First-principles data

Compound & Symmetry & System & Method & Share of the equilibrium shape on {0001} [%] \\
\hline
AsLiO₆Te & P312 & - & r2SCAN & 56 \\
CuS₈TaW₃ & P6₃/mmc & face: (0 0 1) & r2SCAN & 64 \\